First-principles data

CoSi (space group P213), (201) surface, outer planes as cut: Co/Co/Si/Si at depths of 0.0/0.2/0.3/0.6 Å by RPBE//rev-vdW-DF2 (remark: not checked against measurements) => surface formation energy 2.32 J m⁻²
a free-standing (-101) film of 6 cation layers cut from monoclinic (P21/c) HfO2, bare by LDA on r2SCAN+rVV10 geometries (remark: not checked against measurements) => surface formation energy (mean of both faces) 1.61 J m⁻², ΔE vs. bulk monoclinic (P21/c) 579.7 meV per cation, absolute difference in E_vac between the top and bottom surfaces 0.00 eV